First-principles data

r2SCAN predicts that ZnGa5 (space group P4/mmm) has an E_form of 0.13 eV atom⁻¹.
r²SCAN+rVV10 gives AuTeBr (space group P2_1/c, no. 14) an E_form of -0.24 eV atom⁻¹.